## BaSr (P-3m1, No. 164), (10-10)-oriented surface, t_film = 7.4 Å
PBEsol results
surface energy: 0.39 J/m²

## Mg5In6Al (Immm), (001) surface, 6.8 Å film
BEEF-vdW results
remark: doubtful: it includes the strain energy of another functional's geometry
surface energy: 0.57 J/m²

## GaAl3P3As (P3m1), (11-20) surface, 5.8 Å film
TM results
remark: doubtful: it includes the strain energy of another functional's geometry
surface energy: 0.91 J/m²

## YZr2Zn (P4mm, No. 99), (110)-oriented surface, t_film = 4.6 Å
PBEsol results
surface energy: 1.32 J/m²